CdGe2ZnO4 (#6)
functional: HSE
calculated density: 5.366 g/cm^3
average nearest-neighbor distance: 1.934 angstrom
a-axis lattice constant: 4.943 angstrom
b: 3.017 angstrom
length of lattice vector c: 8.037 angstrom
β angle of the conventional unit cell: 91.89 deg